DFT results

| Formula | System | Method | Remark | Quadrupole coupling C_Q of ¹⁷O [MHz] | Field-gradient asymmetry η |
|---|---|---|---|---|---|
| amorphous InGaZnO4 of low density (5.53 g/cm³) | O atom (bonded to 1 Ga and 2 Zn; 3.14 Å from the defect) at interstitial H (charge +1; as a hydroxyl; nearest metals Zn at 2.5 Å, In at 2.6 Å, Zn at 2.6 Å, Ga at 2.7 Å and Zn at 2.9 Å) | DFT (r2SCAN) | such values missed their lab check; a learned potential made the glass; the structure isn't a minimum in HSE06; includes a lasting rearrangement of the glass | -3.81 | 0.77 |